Simulation summary

Crystal, System, Theory, Remark, Result
a free-standing (110) film of 8 cation layers cut from monoclinic (P21/c) ZrO2, "at -1.5% biaxial strain, bare", HSE06 on r2SCAN+rVV10 geometries, not checked against measurements; the k-mesh can miss a band edge, two-surface average ionization energy (IE) 6.65 eV; E_vac − E_CBM averaged over both faces 1.48 eV; theoretical bandgap energy (counting any surface states) 5.17 eV
a free-standing (011) film of 8 cation layers cut from polar orthorhombic (Pca21) Hf0.5Zr0.5O2, "polar axis c, Hf and Zr in alternate planes, with 5 H2O taken up on each face per 37 Å² cell", one-shot HSE06 on r2SCAN+rVV10 orbitals and geometries, this method missed its lab check; some molecules are loosely bound and turn easily; sensitive to the arrangement of H; the k-mesh can miss a band edge, bulk-referenced ionization potential of the positively polarized surface 5.87 eV; ionization energy (IE) from the bulk VBM at the face with negative polarization charge 8.63 eV